Simulation summary

Cs₂MoNaF₆ [No. 225], +2.4% biaxial strain parallel to (111) by PET-OMat-S (machine-learned potential) → atomic volume 19 Å³/atom
matlockite-type yttrium oxide chloride, +3% biaxial strain parallel to (001) by GW (G0W0@PBEsol) → calculated minimum direct band gap 6.965 eV
LiV₃O₂F₆ [No. 14] by PBE+U → lattice constant a 5.595 Å, b lattice parameter 4.690 Å, c-axis length 10.50 Å, lattice angle β of the conventional cell 96.90 deg
Ti₂Pb₃C₃Sn₂ [No. 160] by LDA (remark: doubtful) → largest local magnetic moment (spin contribution) 0.834 μ_B
ordered Sn₁.₅Ge₀.₅C [No. 119] by PET-MAD-S 1.6 (machine-learned potential) → min. optical phonon freq. at Γ (imag. as negative) 70.77 1/cm
AuAg [No. 6], [010]–[001] shear strain: +1.5% by PBE → N(E) within ~0.2 eV of E_F 0.256 states/eV per atom
A-type dipraseodymium trioxide, +2% biaxial strain parallel to (101̄0) by PBE → N(E) within ~0.2 eV of E_F 1.932 states/eV per atom, spin polarization near the Fermi level 100 %, largest local magnetic moment (spin contribution) 1.877 μ_B, strain energy per atom 3.899 meV/atom, direction-averaged in-plane stress σ_ip (positive for tension) 1.976 GPa
Cu₂In₂SSe₃ [No. 5] by PET-MAD-S 1.6 (machine-learned potential) → ΔE_f -0.6 eV atom⁻¹